Computed values

Cu3AsTe2Se2 (C2) by MACE-MPA-0 (machine-learned potential) => lowest optical phonon at the zone centre (negative if imaginary) 52.08 cm⁻¹
Rb2 S2 Te1 (Cmc21, orthorhombic) by GGA-PBEsol => lowest optical phonon at the zone centre (negative if imaginary) 50.10 cm⁻¹
GaAlBiSb (Cc) by r²SCAN => mean distance from Bi to its 4 nearest neighbours 2.745 Å, mean distance from Sb to its 4 nearest neighbours 2.674 Å
C1 Si3 (P-6m2, hexagonal), +0.75% (0001) biaxial strain by HSE => volume 14.9 Å³ per atom
nickel copper telluride NiCuTe (F-43m, cubic), -3% (001) biaxial strain, out-of-plane dimension fixed by r2SCAN+SOC => computed band gap 0.00 eV
Cd2 Cl1 I5 Mn1 (Cm, monoclinic), uniaxial strain ε = -3% along [100] by rVV10 => lowest optical phonon at the zone centre (negative if imaginary) 31.50 cm⁻¹
PtAuAg2 (R3m) by HSEsol => density of states within about 0.2 eV of the Fermi level 0.262 states/eV per atom, mean Fermi velocity 11.83 10⁵ m/s
PtAu5 intermetallic (C2/m, monoclinic), P = 8 GPa by PET-MAD-S 1.6 (machine-learned potential) => lowest optical phonon at the zone centre (negative if imaginary) 62.47 cm⁻¹